First-principles data

Formula  Space group  System  Method  Remark  Energy of formation [eV]
tetragonal Y₂Ni₄CuP₃  #115  neutral copper monovacancy, 40-atom supercell, referenced to the pure elements  GGA-PBEsol  -  -0.52
Ge6S3SeTe2  P1  neutral Se-on-Te antisite (site 1 of 2), 24-atom cell, from the pure elements  r²SCAN  doubtful: it includes the strain energy of another functional's geometry  -0.52
cubic ScCo₄Au  #216  neutral gold-on-cobalt antisite defect, 24-atom supercell, referenced to the pure elements  PET-OMat-S (machine-learned potential)  -  0.21
hexagonal SrPt₅  #191  neutral platinum monovacancy (6-fold site), in the strontium-rich limit, using a cell of 36 atoms  GGA-PBEsol  -  0.56